Simulation summary

r2SCAN with HSE06 band edges predicts that a Ta₃Al/amorphous HfSiO₄ stack (remark: a learned potential made the glass; doubtful) has a hole Schottky barrier of 4.695 eV.
DFT (r2SCAN) gives the ZnO(0001̄)/RhGa interface an interfacial energy σ of 1.51 J/m2.
a dielectric-dependent hybrid with spin–orbit coupling predicts that Ba₀.₅Sr₀.₅Ti₀.₅Ge₀.₅O₃/AgTaO₃, pseudomorphic on AgTaO₃(001) (remark: this method failed a lab check: barrier for electrons) has a conduction band step from Ba₀.₅Sr₀.₅Ti₀.₅Ge₀.₅O₃ to AgTaO₃ of -0.695 eV.
r2SCAN+rVV10 predicts that I4/mcm TlInTe2(100) on P-3m1 Ge2Sb2Te5(0001) has a work of separation of 0.24 J/m2, a shortest interatomic distance across the interface of 3.69 Å and an interface dipole barrier of 0.00 eV.